{"compound": "MgAl2O4 spinel", "space_group": "Fd-3m", "system": "interstitial Mn", "method": "DFT-r2SCAN", "remark": "a lower state may be missing", "local moment on the Mn atom (charge +3, in its PAW sphere) [μB]": 3.68, "local moment on the Mn atom (charge +2, in its PAW sphere) [μB]": 4.43, "local moment on the Mn atom (charge +1, in its PAW sphere) [μB]": 3.66, "local moment on the Mn atom (charge 0, in its PAW sphere) [μB]": 2.93}